First-principles data

| Crystal | Symmetry | Theory | Largest lasting moment of a d shell in the paramagnet [μB] | Largest instantaneous moment of a d shell [μB] | Mass enhancement of the quasiparticles |
|---|---|---|---|---|---|
| NiPtSb2 | #164 | PBEsol+DMFT | 0.070 | 0.964 | 1.145 |